Relaxed structures from a DFT study of aniline adsorbed on Ge(100)-(2×1), with one SH and one H on each dimer, and every SH on the same side of the row

They can include metastable forms and reference structures, such as a clean host or a free molecule. Learned potentials proposed many of the starting structures, and made any amorphous part.

A slab (C6Ge56H31NS4), relaxed in r2SCAN+rVV10 with the first 32 atoms held:
98
Lattice="11.3135 0 0 0 11.3135 0 0 0 33" pbc="T T F"
H 3.677 0.849 5.008
H 9.332 0.846 5.002
H 4.809 1.98 5.006
H 10.468 1.982 5.001
H 0.847 3.673 5.001
H 6.505 3.678 5.008
H 1.982 4.81 5.002
H 7.637 4.81 5.006
H 3.675 6.502 5
H 9.333 6.506 5.008
H 4.812 7.638 5.001
H 10.465 7.64 5.005
H 0.85 9.334 5.009
H 6.503 9.33 5.001
H 1.98 10.467 5.006
H 7.641 10.466 5
Ge 2.828 0 5.938
Ge 8.485 0 5.938
Ge 0 2.828 5.938
Ge 5.657 2.828 5.938
Ge 2.828 5.657 5.938
Ge 8.485 5.657 5.938
Ge 0 8.485 5.938
Ge 5.657 8.485 5.938
Ge 1.414 1.414 7.353
Ge 7.071 1.414 7.353
Ge 4.243 4.243 7.353
Ge 9.899 4.243 7.353
Ge 1.414 7.071 7.353
Ge 7.071 7.071 7.353
Ge 4.243 9.899 7.353
Ge 9.899 9.899 7.353
Ge 11.295 0.022 8.762
Ge 2.806 2.848 8.762
Ge 8.509 2.806 8.757
Ge 0.023 5.632 8.757
Ge 5.634 5.681 8.761
Ge 2.848 8.467 8.758
Ge 8.46 8.508 8.759
Ge 5.675 11.294 8.758
Ge 4.239 1.411 10.093
Ge 7.073 4.241 10.081
Ge 9.898 7.068 10.077
Ge 1.419 9.903 10.094
Ge 9.903 1.418 10.254
Ge 1.412 4.239 10.256
Ge 4.236 7.073 10.252
Ge 7.066 9.902 10.251
Ge 5.663 2.826 11.446
Ge 8.497 5.645 11.445
Ge 0.003 8.474 11.439
Ge 2.841 11.303 11.474
Ge 8.478 0.01 11.702
Ge -0.001 2.83 11.726
Ge 2.815 5.664 11.71
Ge 5.643 8.494 11.71
Ge 1.497 1.333 13.018
Ge 6.988 1.49 13.006
Ge 4.314 4.167 12.987
Ge 9.826 4.329 13.026
Ge 7.145 6.995 12.97
Ge 1.329 7.158 13.01
Ge 9.973 9.822 12.97
Ge 4.167 9.972 13.046
Ge 6.204 5.116 14.236
Ge 9 7.967 14.234
Ge 5.149 0.522 14.291
Ge 3.372 2.303 14.27
Ge 7.967 3.341 14.269
Ge 10.787 6.195 14.288
Ge 2.306 8.993 14.297
Ge 0.52 10.768 14.256
H 5.59 0.186 15.719
H 8.303 2.994 15.727
H 11.146 5.843 15.739
H 2.651 8.523 15.713
H 4.956 6.61 16.201
S 8.334 8.744 16.235
S 11.139 0.209 16.265
S 2.701 2.959 16.314
S 5.8 5.582 16.414
H 3.739 3.809 16.486
H 7.654 7.624 16.57
H 10.487 10.39 16.599
N 3.16 10.865 17.202
H 3.711 0.391 17.302
H 2.168 11.057 17.27
C 3.612 9.743 17.875
H 5.678 10.352 17.888
H 1.663 8.844 18.027
C 2.722 8.718 18.228
C 4.975 9.571 18.156
C 3.183 7.563 18.845
C 5.423 8.416 18.779
H 6.479 8.31 18.999
H 2.475 6.788 19.115
C 4.536 7.401 19.127
H 4.892 6.503 19.616

A slab (C6Ge56H31NS4), relaxed in r2SCAN+rVV10 with the first 32 atoms held:
98
Lattice="11.3135 0 0 0 11.3135 0 0 0 33" pbc="T T F"
H 3.677 0.849 5.008
H 9.332 0.846 5.002
H 4.809 1.98 5.006
H 10.468 1.982 5.001
H 0.847 3.673 5.001
H 6.505 3.678 5.008
H 1.982 4.81 5.002
H 7.637 4.81 5.006
H 3.675 6.502 5
H 9.333 6.506 5.008
H 4.812 7.638 5.001
H 10.465 7.64 5.005
H 0.85 9.334 5.009
H 6.503 9.33 5.001
H 1.98 10.467 5.006
H 7.641 10.466 5
Ge 2.828 0 5.938
Ge 8.485 0 5.938
Ge 0 2.828 5.938
Ge 5.657 2.828 5.938
Ge 2.828 5.657 5.938
Ge 8.485 5.657 5.938
Ge 0 8.485 5.938
Ge 5.657 8.485 5.938
Ge 1.414 1.414 7.353
Ge 7.071 1.414 7.353
Ge 4.243 4.243 7.353
Ge 9.899 4.243 7.353
Ge 1.414 7.071 7.353
Ge 7.071 7.071 7.353
Ge 4.243 9.899 7.353
Ge 9.899 9.899 7.353
Ge 11.295 0.022 8.762
Ge 2.806 2.848 8.761
Ge 8.51 2.806 8.756
Ge 0.024 5.631 8.757
Ge 5.635 5.681 8.76
Ge 2.848 8.467 8.758
Ge 8.461 8.507 8.759
Ge 5.675 11.294 8.759
Ge 4.24 1.413 10.093
Ge 7.074 4.242 10.08
Ge 9.901 7.069 10.079
Ge 1.42 9.903 10.092
Ge 9.904 1.419 10.254
Ge 1.413 4.239 10.257
Ge 4.237 7.073 10.252
Ge 7.068 9.902 10.251
Ge 5.667 2.827 11.445
Ge 8.499 5.644 11.445
Ge 0.007 8.474 11.44
Ge 2.841 11.304 11.473
Ge 8.481 0.01 11.702
Ge 0 2.83 11.726
Ge 2.817 5.663 11.711
Ge 5.645 8.493 11.708
Ge 1.499 1.334 13.02
Ge 6.99 1.491 13.004
Ge 4.319 4.168 12.987
Ge 9.828 4.329 13.027
Ge 7.148 6.994 12.968
Ge 1.331 7.155 13.012
Ge 9.976 9.821 12.969
Ge 4.17 9.973 13.041
Ge 6.209 5.117 14.237
Ge 9 7.968 14.233
Ge 5.152 0.52 14.288
Ge 3.378 2.303 14.267
Ge 7.97 3.34 14.27
Ge 10.787 6.196 14.289
Ge 2.311 8.992 14.293
Ge 0.524 10.766 14.256
H 5.591 0.175 15.713
H 8.306 2.99 15.727
H 11.147 5.843 15.739
H 2.671 8.532 15.709
H 4.97 6.621 16.198
S 8.323 8.764 16.221
S 11.151 0.186 16.275
S 2.725 2.964 16.315
S 5.814 5.593 16.416
H 3.77 3.808 16.477
H 7.641 7.65 16.57
H 10.497 10.365 16.596
N 3.176 10.888 17.199
H 3.604 0.486 17.276
H 2.168 10.939 17.267
C 3.788 9.851 17.881
H 5.729 10.784 17.944
H 1.999 8.664 18.018
C 3.064 8.7 18.224
C 5.155 9.897 18.189
C 3.691 7.631 18.849
C 5.769 8.824 18.818
H 3.108 6.756 19.112
C 5.048 7.68 19.149
H 6.824 8.887 19.058
H 5.533 6.849 19.644

A slab (C6Ge56H31NS4), relaxed in r2SCAN+rVV10 with the first 32 atoms held:
98
Lattice="11.3135 0 0 0 11.3135 0 0 0 33" pbc="T T F"
H 3.677 0.849 5.008
H 9.332 0.846 5.002
H 4.809 1.98 5.006
H 10.468 1.982 5.001
H 0.847 3.673 5.001
H 6.505 3.678 5.008
H 1.982 4.81 5.002
H 7.637 4.81 5.006
H 3.675 6.502 5
H 9.333 6.506 5.008
H 4.812 7.638 5.001
H 10.465 7.64 5.005
H 0.85 9.334 5.009
H 6.503 9.33 5.001
H 1.98 10.467 5.006
H 7.641 10.466 5
Ge 2.828 0 5.938
Ge 8.485 0 5.938
Ge 0 2.828 5.938
Ge 5.657 2.828 5.938
Ge 2.828 5.657 5.938
Ge 8.485 5.657 5.938
Ge 0 8.485 5.938
Ge 5.657 8.485 5.938
Ge 1.414 1.414 7.353
Ge 7.071 1.414 7.353
Ge 4.243 4.243 7.353
Ge 9.899 4.243 7.353
Ge 1.414 7.071 7.353
Ge 7.071 7.071 7.353
Ge 4.243 9.899 7.353
Ge 9.899 9.899 7.353
Ge 11.292 0.02 8.763
Ge 8.508 2.804 8.756
Ge 2.807 2.851 8.761
Ge 0.022 5.636 8.756
Ge 5.633 5.68 8.761
Ge 2.845 8.467 8.759
Ge 8.464 8.507 8.762
Ge 5.68 11.291 8.755
Ge 4.244 1.409 10.081
Ge 7.07 4.237 10.081
Ge 9.907 7.073 10.086
Ge 1.412 9.898 10.097
Ge 9.896 1.413 10.255
Ge 1.412 4.247 10.253
Ge 4.234 7.074 10.252
Ge 7.068 9.902 10.252
Ge 5.665 2.814 11.446
Ge 8.496 5.644 11.437
Ge 0.004 8.478 11.468
Ge 2.841 11.308 11.453
Ge 8.478 0.001 11.715
Ge 11.311 2.833 11.708
Ge 2.815 5.67 11.717
Ge 5.639 8.497 11.707
Ge 1.492 1.336 12.985
Ge 6.983 1.48 13.02
Ge 4.306 4.154 12.976
Ge 9.826 4.324 13.011
Ge 7.146 6.995 12.961
Ge 1.335 7.157 13.045
Ge 9.976 9.828 13.005
Ge 4.158 9.981 13.031
Ge 6.206 5.101 14.203
Ge 8.991 7.958 14.246
Ge 5.124 0.527 14.295
Ge 3.346 2.304 14.264
Ge 7.974 3.336 14.262
Ge 10.774 6.183 14.287
Ge 2.302 9.02 14.311
Ge 0.528 10.805 14.268
H 5.492 0.167 15.741
H 8.308 3.012 15.726
H 11.11 5.798 15.734
H 2.685 8.66 15.755
H 4.817 6.492 16.131
S 11.282 0.346 16.242
S 2.709 2.964 16.312
S 8.267 8.616 16.276
H 3.771 3.793 16.442
S 5.762 5.563 16.377
H 7.447 7.549 16.422
H 11.112 10.454 16.874
H 0.635 6.512 17.826
H 2.962 5.722 17.979
C 1.426 7.205 18.089
H 10.409 8.315 18.058
C 2.739 6.765 18.177
N 11.12 9.015 18.224
C 1.113 8.539 18.362
C 3.757 7.642 18.537
H 4.778 7.292 18.624
C 2.139 9.423 18.709
C 3.447 8.973 18.799
H 10.831 9.672 18.934
H 1.904 10.466 18.892
H 4.23 9.669 19.073

A slab (C6Ge56H31NS4), relaxed in r2SCAN+rVV10 with the first 32 atoms held:
98
Lattice="11.3135 0 0 0 11.3135 0 0 0 33" pbc="T T F"
H 3.677 0.849 5.008
H 9.332 0.846 5.002
H 4.809 1.98 5.006
H 10.468 1.982 5.001
H 0.847 3.673 5.001
H 6.505 3.678 5.008
H 1.982 4.81 5.002
H 7.637 4.81 5.006
H 3.675 6.502 5
H 9.333 6.506 5.008
H 4.812 7.638 5.001
H 10.465 7.64 5.005
H 0.85 9.334 5.009
H 6.503 9.33 5.001
H 1.98 10.467 5.006
H 7.641 10.466 5
Ge 2.828 0 5.938
Ge 8.485 0 5.938
Ge 0 2.828 5.938
Ge 5.657 2.828 5.938
Ge 2.828 5.657 5.938
Ge 8.485 5.657 5.938
Ge 0 8.485 5.938
Ge 5.657 8.485 5.938
Ge 1.414 1.414 7.353
Ge 7.071 1.414 7.353
Ge 4.243 4.243 7.353
Ge 9.899 4.243 7.353
Ge 1.414 7.071 7.353
Ge 7.071 7.071 7.353
Ge 4.243 9.899 7.353
Ge 9.899 9.899 7.353
Ge 11.29 0.022 8.76
Ge 8.504 2.808 8.758
Ge 2.81 2.85 8.761
Ge 0.026 5.633 8.757
Ge 5.635 5.675 8.762
Ge 2.851 8.461 8.757
Ge 8.463 8.51 8.758
Ge 5.677 11.295 8.758
Ge 4.246 1.417 10.093
Ge 7.068 4.237 10.093
Ge 9.903 7.072 10.077
Ge 1.416 9.897 10.081
Ge 9.898 1.42 10.251
Ge 1.419 4.244 10.255
Ge 4.239 7.066 10.254
Ge 7.069 9.903 10.251
Ge 8.497 5.653 11.438
Ge 0.013 8.472 11.445
Ge 2.831 11.306 11.446
Ge 5.668 2.815 11.474
Ge 8.478 0.012 11.708
Ge 11.308 2.84 11.709
Ge 2.828 5.656 11.726
Ge 5.648 8.491 11.702
Ge 1.491 1.342 12.988
Ge 7 1.487 13.045
Ge 4.325 4.158 13.019
Ge 9.815 4.327 13.007
Ge 7.149 6.995 12.97
Ge 1.329 7.143 13.026
Ge 9.977 9.823 12.969
Ge 4.167 9.981 13.005
Ge 9.005 7.969 14.232
Ge 0.541 10.764 14.235
Ge 5.137 0.505 14.29
Ge 3.356 2.283 14.27
Ge 7.981 3.349 14.293
Ge 6.205 5.134 14.256
Ge 10.776 6.182 14.286
Ge 2.317 9.003 14.269
H 5.472 0.066 15.718
H 8.454 3.001 15.707
H 11.128 5.822 15.737
H 2.664 8.666 15.727
H 10.355 0.694 16.198
S 8.224 8.637 16.23
S 2.708 2.95 16.317
S 5.46 5.818 16.272
S 0.071 11.166 16.412
H 1.854 1.914 16.488
H 6.59 6.479 16.598
H 9.341 9.32 16.566
N 6.138 2.481 17.199
H 5.279 1.96 17.299
H 5.98 3.478 17.27
C 7.243 1.987 17.871
H 6.552 11.261 17.894
H 8.218 3.9 18.018
C 7.361 0.62 18.158
C 8.303 2.837 18.22
C 8.497 0.129 18.782
C 9.438 2.333 18.838
H 8.56 10.384 19.008
C 9.547 0.976 19.127
H 10.241 3.01 19.105
H 10.429 0.586 19.618

A slab (Ge56H24S4), relaxed in r2SCAN+rVV10 with the first 32 atoms held:
84
Lattice="11.3135 0 0 0 11.3135 0 0 0 29" pbc="T T F"
H 3.677 0.849 5.008
H 9.332 0.846 5.002
H 4.809 1.98 5.006
H 10.468 1.982 5.001
H 0.847 3.673 5.001
H 6.505 3.678 5.008
H 1.982 4.81 5.002
H 7.637 4.81 5.006
H 3.675 6.502 5
H 9.333 6.506 5.008
H 4.812 7.638 5.001
H 10.465 7.64 5.005
H 0.85 9.334 5.009
H 6.503 9.33 5.001
H 1.98 10.467 5.006
H 7.641 10.466 5
Ge 2.828 0 5.938
Ge 8.485 0 5.938
Ge 0 2.828 5.938
Ge 5.657 2.828 5.938
Ge 2.828 5.657 5.938
Ge 8.485 5.657 5.938
Ge 0 8.485 5.938
Ge 5.657 8.485 5.938
Ge 1.414 1.414 7.353
Ge 7.071 1.414 7.353
Ge 4.243 4.243 7.353
Ge 9.899 4.243 7.353
Ge 1.414 7.071 7.353
Ge 7.071 7.071 7.353
Ge 4.243 9.899 7.353
Ge 9.899 9.899 7.353
Ge 11.291 0.022 8.761
Ge 8.504 2.809 8.757
Ge 2.807 2.85 8.761
Ge 0.023 5.634 8.757
Ge 5.635 5.678 8.763
Ge 2.85 8.463 8.756
Ge 8.463 8.507 8.76
Ge 5.678 11.293 8.757
Ge 4.244 1.414 10.088
Ge 7.07 4.239 10.09
Ge 9.9 7.067 10.084
Ge 1.417 9.897 10.085
Ge 9.896 1.419 10.251
Ge 1.414 4.244 10.254
Ge 4.239 7.072 10.254
Ge 7.069 9.902 10.251
Ge 0.01 8.474 11.447
Ge 5.663 2.819 11.459
Ge 8.495 5.647 11.451
Ge 2.837 11.304 11.45
Ge 8.476 0.012 11.708
Ge 11.305 2.837 11.711
Ge 2.824 5.66 11.716
Ge 5.651 8.494 11.708
Ge 1.494 1.342 12.984
Ge 6.988 1.49 13.028
Ge 4.319 4.162 12.998
Ge 9.821 4.324 13.025
Ge 7.146 6.994 12.98
Ge 1.33 7.143 13.021
Ge 9.973 9.823 12.976
Ge 4.173 9.984 13.021
Ge 9.006 7.963 14.24
Ge 0.55 10.76 14.228
Ge 5.127 0.529 14.295
Ge 3.345 2.304 14.264
Ge 7.956 3.358 14.281
Ge 6.179 5.138 14.256
Ge 10.784 6.185 14.292
Ge 2.321 8.995 14.271
H 5.489 0.16 15.74
H 8.32 2.998 15.731
H 11.141 5.831 15.742
H 2.656 8.658 15.731
H 10.415 0.732 16.165
S 2.706 2.999 16.292
S 5.444 5.712 16.289
S 8.24 8.582 16.257
S 0.099 11.174 16.408
H 1.899 1.935 16.497
H 6.577 6.35 16.642
H 9.39 9.184 16.629
